Computed values

Calculations on Ag_Cu in stannite Cu2HgSiTe4 (substituted fraction x = 1/8) with r2SCAN0 yield a calculated maximum gap around the Fermi energy of 1.549 eV and a calculated energy gap between occupied and unoccupied states of 1.549 eV.
In experiments on undoped AgGaO2 (α, delafossite, R-3m), the band gap is 2.38 eV. With HSE06 hybrid DFT, we obtain for Fe_Ga in α-silver gallium oxide [No. 166] (substituted fraction x = 1/13) a calculated maximum gap around the Fermi energy of 2.055 eV, a calculated energy gap between occupied and unoccupied states of 2.055 eV, a total magnetic moment per cell of 5 Bohr magnetons and a largest single-site spin moment (m_max) of 4.185 Bohr magnetons.
With HSE06 hybrid DFT, we obtain for a neutral Ba vacancy in BaCaZnTe3 [Cmcm] (36-atom cell) a calculated maximum gap around the Fermi energy of 2.093 eV and a calculated energy gap between occupied and unoccupied states of 0.000 eV.
In the lab, undoped SiO2 (quartz, P3121) shows a band gap of 9.0 eV (approximate). Calculations on F_O (site 7 of 8) in triclinic silica (SiO2) [No. 1] (substituted fraction x = 1/16) with r2SCANh (remark: doubtful) yield a calculated maximum gap around the Fermi energy of 3.275 eV.
Calculations on Ca substituting for Bi in tetragonal zircon BiVO4 [I41/amd] (1 in 6) with GGA-PBEsol yield a calculated maximum gap around the Fermi energy of 2.370 eV and a calculated energy gap between occupied and unoccupied states of 0.000 eV.
With DD-RSH-CAM, we obtain for P_O in cubic BNbO4 [No. 216] (substituted fraction x = 1/16) a calculated maximum gap around the Fermi energy of 4.156 eV, a calculated energy gap between occupied and unoccupied states of 4.156 eV, a total magnetic moment per cell of 1 Bohr magnetons and a largest single-site spin moment (m_max) of 0.363 Bohr magnetons.
Calculations on S_O in cubic O6OsRa2Y [No. 225] (substituted fraction x = 1/18) with r2SCAN+D3(BJ) (remark: not the ground state) yield a calculated maximum gap around the Fermi energy of 0.435 eV and a calculated energy gap between occupied and unoccupied states of 0.435 eV.
With r2SCAN+rVV10, we obtain for Se substituting for N in WN2 [Fd-3m] (1 in 16) a calculated maximum gap around the Fermi energy of 1.118 eV and a calculated energy gap between occupied and unoccupied states of 0.000 eV.